Calculated properties

DFT (r2SCAN) predicts that Zr2Ni9Sb (space group P4/mmm, #123) has a formation energy of -0.30 eV per atom.
DFT (r2SCAN) predicts that Ni12RhGe3 (space group P4/mmm, #123) has a formation energy of -0.15 eV per atom.
DFT (r2SCAN) gives Pr(HF)(BF4)2F (space group P21/m, #11) a formation energy of -3.27 eV per atom.
r2SCAN+U+rVV10 predicts that RbK2MnBr6 (space group P21/c, #14) has a formation energy of -1.52 eV per atom.
DFT (r2SCAN) predicts that La2ScIr3Ge4 (space group P-4m2, #115) has a formation energy of -0.87 eV per atom.
DFT (r2SCAN) gives SnV3S6 (space group P63/mcm, #193) a formation energy of -0.98 eV per atom.
r2SCAN+rVV10 gives K6Au2ICl3 (space group C2/m) a formation energy of -1.46 eV per atom.
DFT (r2SCAN) predicts that Li4InTaO6 (space group C2) has a formation energy of -2.41 eV per atom.